{"formula": "Ga₂O₃ with an amorphous structure", "case": "Ga atom (bonded to 4 O; 3.50 Å from the defect) at interstitial H (charge -1; as H on metal; nearest metals Ga at 1.5 Å, Ga at 2.5 Å, Ga at 2.8 Å, Ga at 3.2 Å and Ga at 3.4 Å)", "xc": "HSE06 on r2SCAN geometries", "remark": "such values missed their lab check; a learned potential made the glass; usually not the lowest form at this charge", "quadrupole coupling C_Q of ⁷¹Ga [MHz]": 12.9}
{"formula": "a single Na adatom on Rh(100)", "xc": "RPBE", "remark": "the same calculation in r2SCAN+rVV10 missed its lab check on metal adatoms", "adsorption energy from the free atom (negative if bound) [eV]": -2.252}
{"formula": "ZnTe (space group F-43m) doped with 2.8×10²⁰ cm⁻³ Li occupying 1.56% of the Zn sublattice", "case": "ordered neutral dopants, lattice constants fixed at pristine r2SCAN+rVV10 values", "xc": "DFT-r2SCAN", "remark": "not checked against measurements", "mean linear lattice strain if the cell were freed [%]": -0.013, "linear lattice strain per dopant density [Å³]": -0.47, "calculated change in the band gap from the dopants' lattice strain alone [eV]": 0.002}
{"formula": "the reaction SiCl3CH3* → CH3* + SiCl3* on Ni/Si-terminated NiSi(010) (axes b < a < c)", "xc": "RPBE//rev-vdW-DF2", "remark": "a lower path, on which other bonds change too, may exist; only an estimate, as no saddle converged; the reactant is unbound in this method, so this means little", "activation barrier from the adsorbed reactant [eV]": 2.12}
{"formula": "HfSiO₄", "sg": "I4₁/amd, No. 141", "case": "La(Hf)–Hᵢ pair, charge -1, spin 1/2, about C1 symmetry, nucleus: O with 1 Si at 1.64 Å and 2 Hf at 2.12 to 2.20 Å, 2.14 Å from the atom with the most spin", "xc": "DFT-HSE06", "remark": "this charge is never the stable one", "net p spin on the atom (in its PAW sphere) [electrons]": 0.037}
{"formula": "bare Al(111)", "case": "ordered monolayer of the alkyne C20H38 (R-C≡CH → RCC* + ½ H2, R = octadecyl), 4.15 molecules per nm², 2 per cell", "xc": "rev-vdW-DF2", "remark": "this kind of calculation missed its lab check", "monolayer thickness (from the uncoated surface's top atom to the molecules', not counting H) [Å]": 19.5}
{"formula": "fluorinated monoclinic HfO₂(-111) surface (18.3 F/nm²)", "case": "C atom (bonded to 2 C and 2 Co) of intact adsorbed dicobalt hexacarbonyl tert-butylacetylene, coverage 0.76 × 10¹⁴ cm⁻²", "xc": "r2SCAN on r2SCAN+rVV10 geometries", "remark": "the surface is metastable, as it has a lower form; a bond of the surface opens; less sure, as electrons probably drifted into a level that the hole pulls down", "Bader charge of C (with the core hole, counting its charge) [e]": -1.16, "adsorbate's gain of Bader electrons with the core hole (which overstates the charge transfer)": 0.05}
{"formula": "Co(tmeda)Cl2 adsorbed on Co/Si-terminated CoSi(100) precovered with 10.2 H per nm²", "case": "1.56 nm² cell, tmeda: tetramethylethylenediamine", "xc": "r2SCAN+rVV10//rev-vdW-DF2", "remark": "the same calculation in rev-vdW-DF2 missed its lab check on clean surfaces; the energy of spin polarization is rev-vdW-DF2's; the slab's lower magnetic state isn't used", "change in adsorption energy from the clean surface (positive if weaker) [eV]": 2.37}
{"formula": "polar o-Hf₀.₅Zr₀.₅O₂ co-doped on the cation sublattice with Y (12.5%) and W (6.25%)", "case": "stress-free, single Hf₁₃Zr₁₃Y₄W₂O₆₄ special quasirandom structure, collective polarization reversal through the nonpolar tetragonal intermediate", "xc": "DFT-PBEsol", "remark": "not checked against measurements", "switching barrier [meV per formula unit]": 28.1, "energy of the reversed state relative to the start, with the dopants left in place [meV per formula unit]": 1.6, "spontaneous polarization (half the charge switched along c) [μC/cm²]": 49.8}
{"formula": "wurtzite GaN", "case": "Ca(Ga)–Fe(Ga) pair, lowest formation energy configuration for each q", "xc": "HSEsol", "remark": "not checked against measurements", "relaxation volume (charge -1, Fermi level at the valence band top) [Å³]": 11.5, "relaxation volume (charge -1, Fermi level at the conduction band bottom) [Å³]": 5.6, "slope of the formation energy with tensile biaxial strain in the (001) plane (charge -1, Fermi level at the valence band top) [meV/%]": -250, "slope of the formation energy with tensile strain under uniaxial stress along [100] (charge -1, Fermi level at the valence band top, minimum over orientations) [meV/%]": -86, "slope of the formation energy with tensile strain under uniaxial stress along [100] (charge -1, Fermi level at the valence band top, maximum over orientations) [meV/%]": -80}
{"formula": "thermal ALD process for Ti₅Si₃ with Ti(C₆H₆)₂ as the first precursor and Si₂H₆ as the second reactant on Si- and Ti-co-terminated Ti₅Si₃(0001)", "case": "doses: 10 Pa for 2 s then 100 Pa for 10 s, with 5 s purges", "xc": "a mean-field microkinetic model on rev-vdW-DF2 (worse than guessing on published processes)", "remark": "this model missed its lab check; growth from the precursor alone may be false; the model has no sink for the precursor's carbon, so any that stays limits growth; no growth of Ti5Si3; that may be false, as this functional puts deposition too far uphill; the lack of growth may be false, as a ligand can't leave in the model", "net Si growth per cycle (100 °C) [atoms/nm²]": 0.0050, "net Ti growth per cycle (100 °C) [atoms/nm²]": 0.00}
{"formula": "ordered Hf₀.₅Zr₀.₅O₂", "sg": "Pc, No. 7", "case": "N(O)–Ta(Hf) pair, chemically ordered alloy, most stable configuration at every charge state", "xc": "DFT-HSE06", "remark": "the supercell may bias an open shell's anisotropy; not checked against measurements", "slope of the formation energy with tensile biaxial strain in the (001) plane (charge -1, Fermi level at the valence band top) [meV/%]": 1, "slope of the formation energy with tensile strain under uniaxial stress along [100] (charge -1, Fermi level at the valence band top) [meV/%]": 34}
{"formula": "wet-etch step in which aqueous HF₂⁻ breaks the Si-H bond of the silicon model cluster Si(SiH₃)₃-H", "case": "explicit solvation by 2 further H2O, 1 mol dm⁻³ etchant, by an associative mechanism", "xc": "DLPNO-CCSD(T)/CBS//B3LYP-D4 plus ωB97M-V/SMD solvation", "remark": "this method missed its lab check", "Gibbs energy of the reactant complex relative to the separated reactants (25 °C) [kJ/mol]": 34.8, "Gibbs energy of the first transition state relative to the separated reactants (Si-F forms, 25 °C) [kJ/mol]": 85.4, "Gibbs energy of the intermediate relative to the separated reactants (adduct, 25 °C) [kJ/mol]": 76.2, "Gibbs energy of the product complex relative to the separated reactants (25 °C) [kJ/mol]": -26.7}
{"formula": "clean rutile-type GeO₂(110)", "case": "etch step *OH + *OH → *O + H2O(g) (H2O forming from OH and a neighbouring OH; once the site has reacted with 2 HF), periodic slab with a lateral area of 1.07 nm²", "xc": "HSE06-D3(BJ)//r2SCAN+rVV10", "remark": "sensitive to the slab's thickness; the initial surface may have a lower form", "calculated gap of the thin slab with its surface states (before the step) [eV]": 3.58, "highest occupied level of the slab (before the step, relative to vacuum) [eV]": -9.07, "lowest unoccupied level of the slab (before the step, relative to vacuum) [eV]": -5.49}
{"formula": "single interstitial Zr atom in a-HfO₂", "case": "Fermi energy at midgap", "xc": "DFT-r2SCAN", "remark": "not checked against measurements; a learned potential made the glass", "most stable charge state [e]": 4}
{"formula": "a-In–Ga–Zn–O with cation ratio In:Ga:Zn = 4:1:1", "case": "Ga atom (bonded to 5 O; 3.94 Å from the defect) at an O vacancy holding one H (charge +1; as H on metal; the missing O was bonded to 2 In and 1 Ga; nearest metals Ga at 1.7 Å, In at 2.4 Å, In at 2.6 Å, In at 3.3 Å and In at 3.6 Å)", "xc": "DFT-r2SCAN", "remark": "such values missed their lab check; a learned potential made the glass", "quadrupole coupling C_Q of ⁷¹Ga [MHz]": -11.1, "field-gradient asymmetry η": 0.69}
{"formula": "O vacancy with Mg in place of Hf beside it near the interface of amorphous HfO2 on amorphous In2O3", "case": "z = 0.0 Å into amorphous HfO₂, with z = 0 at interface 1", "xc": "HISS", "remark": "one site in one model; a metastable level in HSE06; involves a charge at which the stack's own anions bond to each other; the same calculation in HSE06 missed its lab check", "transition level above valence band of amorphous In2O3 (+2/+1) [eV]": 2.22}
{"formula": "Ni3Si", "sg": "Pm-3m", "case": "S trapped at a vacancy of Si, S next to 12 Ni", "xc": "PBEsol on rescaled r2SCAN geometries", "remark": "not checked against measurements; the small cell strains the interstitial, raising its energy", "binding energy of interstitial S to the vacancy (positive if they attract, without zero-point energy) [eV]": 5.65, "binding energy of interstitial S to the vacancy (positive if they attract, with zero-point energy from r2SCAN) [eV]": 5.69}
{"formula": "BN", "sg": "F-43m, No. 216", "case": "Co(B), charge +1, spin 1/2, about Cs symmetry, nucleus: Co with 4 N at 1.74 to 1.75 Å, part of the defect and with the most spin", "xc": "DFT-HSE06", "remark": "not checked against measurements", "quadrupole coupling eQVzz/h of ⁵⁹Co [MHz]": -114, "field-gradient asymmetry η": 0.66}
{"formula": "amorphous In-Ga-Zn oxide (In:Ga:Zn = 1:2:1)", "case": "O atom (bonded to 1 In and 2 Ga at 1.83 to 2.17 Å) (the lower in coupling of 2 such), defect-free, quenched sample 5", "xc": "HSE06 on r2SCAN geometries", "remark": "such values missed their lab check; a learned potential made the glass", "quadrupole coupling C_Q of ¹⁷O [MHz]": 5.58}
{"formula": "Cd-Se bond oxidation in an aqueous medium with Br₂ as the oxidizing agent (CdSe represented by a Cd(OH)(H₂O)₂-SeH cluster)", "case": "stepwise oxidation mechanism, 3 additional explicit waters, etchant concentration 1 mol/L", "xc": "PBE0-D3(BJ)/SMD//B3LYP-D4", "remark": "this method missed its lab check; includes the metal's uptake of water; the metal may hold too few waters", "Gibbs energy of the reactant complex relative to the separated reactants (25 °C) [kJ/mol]": -2.1, "Gibbs energy of the second intermediate relative to the separated reactants (with the bond whole and no new group other than water on the metal after the oxidant has split, 25 °C) [kJ/mol]": -83.7, "Gibbs energy of the third intermediate relative to the separated reactants (with the bond whole and no new group other than water on the metal after the oxidant has split, 25 °C) [kJ/mol]": -107.8, "Gibbs energy of the fourth transition state relative to the separated reactants (Cd-Br forms, 25 °C) [kJ/mol]": -108.6, "Gibbs energy of the fourth intermediate relative to the separated reactants (with the bond whole and a new group other than water on the metal after the oxidant has split, 25 °C) [kJ/mol]": -118.9, "Gibbs energy of the product complex relative to the separated reactants (25 °C) [kJ/mol]": -153.2}
{"formula": "TiAl₃", "sg": "I4/mmm, No. 139", "case": "He at a vacancy trap on the Al sublattice, lowest-energy Al site", "xc": "PBEsol on rescaled r2SCAN geometries", "remark": "not checked against measurements", "log10 of the vacancies per host atom needed to trap half of the He (100 °C)": -33.0, "log10 of the vacancies per host atom needed to trap half of the He (400 °C)": -18.7, "log10 of the vacancies per host atom needed to trap half of the He (800 °C)": -12.1}
{"formula": "clean Ru(0001)", "case": "ordered monolayer of the thiol C18H38S (R-SH → RS* + ½ H2, R = octadecyl), grafting density 5.29 molecules/nm², 1 per simulation cell", "xc": "optB88-vdW on rev-vdW-DF2 geometries", "remark": "this kind of calculation missed its lab check; such changes were mostly too negative; noisy by about 0.05 eV", "change in work function on coating [eV]": -2.40}
{"formula": "bare bixbyite-type Y₂O₃(111)", "case": "reaction Y* + SiBr4(g) → [1 Si in Y's place, with 1 Br adsorbed]* + YBr3(g) at a top Y atom (originally bonded to 5 O), lateral cell area of 1.94 nm²", "xc": "HSE06-D3(BJ)//r2SCAN+rVV10", "remark": "not checked against measurements", "reaction energy of the conversion [eV]": -2.28}
{"formula": "amorphous GaZnO_x (Ga/Zn = 5/1)", "case": "O atom (bonded to 2 Ga and 1 Zn at 1.81 to 2.03 Å), pristine, quenched model 3", "xc": "DFT-r2SCAN", "remark": "such values missed their lab check; a learned potential made the glass", "quadrupole coupling C_Q of ¹⁷O [MHz]": 4.41, "field-gradient asymmetry η": 0.29}
{"formula": "Si2N2O", "sg": "Cmc21", "case": "Al on Si's site next to P on Si's site, charge 0, C1 symmetry", "xc": "DFT-r2SCAN", "bond length P-O (at the defect) [Å]": 1.518, "net spin moment [μB]": 0}
{"formula": "amorphous GaZnO_x (Ga/Zn = 1/5)", "case": "O atom (bonded to 4 Zn; 3.72 Å from the defect) at an O vacancy (charge +2; the missing O was bonded to 4 Zn; nearest metals Zn at 2.1 Å, Zn at 2.4 Å, Zn at 2.5 Å, Zn at 2.5 Å and Zn at 3.0 Å)", "xc": "DFT-r2SCAN", "remark": "such values missed their lab check; a learned potential made the glass", "quadrupole coupling C_Q of ¹⁷O [MHz]": -1.55, "field-gradient asymmetry η": 0.76}
{"formula": "Si₂H₆ on freestanding 1L-WSe₂", "case": "associative (non-dissociative) adsorption at 0.66 nm⁻²", "xc": "r2SCAN+rVV10", "vacuum level shift on adsorption [eV]": 0.00}
{"formula": "amorphous InZnO_x (In/Zn = 5/1)", "case": "O atom (bonded to 3 In and 1 Zn; 3.00 Å from the defect) (the higher in coupling of 2 such) at an O vacancy (charge +2; the missing O was bonded to 1 In and 2 Zn; nearest metals In at 2.2 Å, Zn at 2.3 Å, Zn at 2.5 Å, In at 3.2 Å and In at 3.7 Å)", "xc": "DFT-r2SCAN", "remark": "such values missed their lab check; a learned potential made the glass", "quadrupole coupling C_Q of ¹⁷O [MHz]": 2.00, "field-gradient asymmetry η": 0.54}
{"formula": "CH₃CH₂OH* → CH₃CH₂O* + H* on Mo(110) precovered with 10.7 O/nm²", "case": "simulation cell of 1.12 nm² in the surface plane", "xc": "harmonic transition-state theory on RPBE//rev-vdW-DF2", "remark": "the layer has a lower arrangement that the search missed", "log10 of the forward rate constant in s⁻¹ (200 °C)": 5.8, "log10 of the forward rate constant in s⁻¹ (300 °C)": 7.0, "log10 of the forward rate constant in s⁻¹ (400 °C)": 7.9}
{"formula": "SiO2 on Si0.75Ge0.25(110) strained to Si", "case": "O atom (bonded to 2 Si at 1.61 to 1.62 Å with an angle of 131°; 2.6 Å from the defect's centre; 5.3 Å into the amorphous SiO2 from the interface) at an O dangling bond (backed by one Si) with F in place of the O (charge 0; 5.8 Å into the amorphous SiO2 from the interface) in a stack", "xc": "r2SCAN ΔSCF on HSE06 geometries", "remark": "atoms' shifts narrowly missed their lab check; one small model of the interface", "core-level O 1s binding-energy shift (relative to the mean line inside the amorphous SiO2 without the defect) [eV]": 0.10}
{"formula": "a-In–Ga–Zn–O with cation ratio In:Ga:Zn = 2:1:3", "case": "In atom (bonded to 5 O and 1 H; to 6 O without the defect; 2.23 Å from the defect) at an O vacancy holding one H (charge +1; as H on metal; the missing O was bonded to 1 In, 1 Ga and 2 Zn; nearest metals Zn at 1.8 Å, Zn at 1.9 Å, In at 2.2 Å, Ga at 2.3 Å and Zn at 3.4 Å)", "xc": "HSE06 on r2SCAN geometries", "remark": "such values missed their lab check, which had only other elements; a learned potential made the glass", "quadrupole coupling C_Q of ¹¹⁵In [MHz]": 352}